Computed values

DFT (PBEsol) predicts that alpha-WSi2 (001) (film 3.9 angstroms in thickness) has a mean distance to the nearest neighbour of 2.516 Å, a distance between the film's outermost nuclei of 2.483 Å and a shortest distance between two atoms of 2.483 Å.
DFT (PBEsol) gives Cu3Au2 (001) (C2/m, monoclinic) (film 5.6 angstroms in thickness) a mean distance to the nearest neighbour of 2.503 Å, a distance between the film's outermost nuclei of 3.942 Å and a shortest distance between two atoms of 2.476 Å.
DFT (PBE) predicts that the (110) surface of rock-salt PbSe (Fm-3m) (13.2 Å film) has a mean distance to the nearest neighbour of 2.900 Å, a distance between the film's outermost nuclei of 10.99 Å and a shortest distance between two atoms of 2.881 Å.
DFT (PBEsol) gives the (001) surface of CrB-type BaPb (Cmcm) (12.0 Å film) a mean distance to the nearest neighbour of 3.344 Å, a distance between the film's outermost nuclei of 9.836 Å and a shortest distance between two atoms of 3.014 Å.
DFT-LDA gives a slab model of the (110) surface of CeTe (roughly 8 Å in thickness, outermost Ce sites occupied by Y) a mean distance to the nearest neighbour of 3.175 Å, a height between the outermost atoms of 5.379 Å and a distance from a replaced site to the nearest atom of the rest of the film of 3.091 Å.
r2SCAN meta-GGA predicts that the (100) surface of CsAg3S2 (C2/m) (7.3 Å film) has a mean distance to the nearest neighbour of 2.616 Å, a distance between the film's outermost nuclei of 7.184 Å and a shortest distance between two atoms of 2.360 Å.
DFT (PBE) predicts that Pb2SSe (110) (P4/mmm, tetragonal) (film 12.2 angstroms in thickness) has a mean distance to the nearest neighbour of 2.805 Å, a distance between the film's outermost nuclei of 9.178 Å and a shortest distance between two atoms of 2.724 Å.
DFT (PBEsol) predicts that Ruddlesden-Popper PbBa2O4 (001) (I4/mmm, tetragonal) (film 13.3 angstroms in thickness) has a mean distance to the nearest neighbour of 2.300 Å, a distance between the film's outermost nuclei of 10.87 Å and a shortest distance between two atoms of 2.120 Å.